DFT results

crystal & symmetry & case & theory & remark & result \\
\hline
GaAl3P4 & P-43m & Ni on Ga's site, an ordered alloy & r2SCAN with HSE06 band edges & less sure for a partly filled d or f shell; this method missed its lab check & (0/-) acceptor level above the valence band 1.07 eV; (0/-) acceptor level below the conduction band 1.24 eV \\
alpha-Al$_{2}$O$_{3}$ & No. 167 & H$_{\mathrm{i}}$-Ga$_{\mathrm{Al}}$ complex, net spin 1 μB at charge -2 and 0 μB at charge -3, in a metastable form at charge -3 & DD-r2SCAN & the pair isn't bound at some charges & (2-/3-) triple acceptor level above the valence band 9.31 eV; (2-/3-) triple acceptor level below the conduction band 0.84 eV \\